BEEF-vdW predicts that the (111) surface of Rb2PdF6 (Fm-3m) (d_slab = 14.8 Å) has a VBM depth below vacuum of 7.3 eV.
HISS+SOC gives the (100) surface of ordered CuIn0.5Ga0.5SeTe (C2) (d_slab = 14.7 Å) a VBM depth below vacuum of 5.5 eV.
HSE06 predicts that the (100) surface of ordered ZnS0.25Te0.75 (I-42m) (d_slab = 14.7 Å) has a VBM depth below vacuum of 5.0 eV.
BEEF-vdW predicts that an ultrathin sheet of ZnBi2F12 has a VBM depth below vacuum of 10.9 eV.
HSE06 predicts that the (001) surface of K2IrBr6 (C2/m) (11.9 Å film) has a VBM depth below vacuum of 6.6 eV.
vdW-DF2 predicts that the (100) surface of ordered AlP0.2As0.2Sb0.6 (Imm2) (d_slab = 8.4 Å) has a VBM depth below vacuum of 4.9 eV.
LDA gives the (100) surface of MgHg2SSe2 (Cmc2_1) (d_slab = 12.7 Å) a VBM depth below vacuum of 5.9 eV.
PBEsol gives the (001) surface of clinopyroxene CaFeGe2O6 (d_slab = 5.2 Å) a VBM depth below vacuum of 4.8 eV.
PBEsol gives the (100) surface of MgPb4S4Se (Imm2) (4.1 Å film) a VBM depth below vacuum of 4.8 eV.
r2SCAN+D3(BJ)-ATM predicts that the (100) surface of ordered CdSn0.5Ge0.5As2 (I-42m) (d_slab = 5.9 Å) has a VBM depth below vacuum of 5.3 eV.
HSE06+D3(BJ) gives a sheet of Na2ZrCl6 (R-3) (3 layers) a VBM depth below vacuum of 9.0 eV.
TASK predicts that the (110) surface of Al2Se3 (Imm2) (10.9 Å film) has a VBM depth below vacuum of 6.7 eV.